Computed values

crystal & case & theory & remark & dissociation energy at 0 K [eV] \\
\hline
gas-phase dissociation V(O)Me3⁻ → VMe3 + O⁻ & - & ωB97M-V//ωB97X-D3(BJ) & not checked against measurements; unsure, as CCSD(T) disagrees & 6.44 \\
gas-phase dissociation Sn(OH)(dmamp)⁺ → Sn(dmamp) + OH⁺ & dmamp: 1-dimethylamino-2-methyl-2-propoxo & ωB97M-V//ωB97X-D3(BJ) & not checked against measurements & 9.39 \\